Simulation summary

r²SCAN+rVV10 predicts that the reaction Ge-O + HCl → Ge-Cl + H-O of one molecule with one Ge-O bond in GeO<sub>2</sub> in the amorphous state (precursor state, intact molecule beside a representative 1.74 Å bond in a 126° Ge–O–Ge bridge, target Ge bound to 4 O, departing O to 2 Ge) (remark: a learned potential made the glass) has a Bader charge of the attacked Ge of 2.50 e, a Bader charge of the leaving O of -1.26 e, a Bader charge of the molecule's Cl of -0.35 e and a Bader charge of the transferred H of 0.36 e.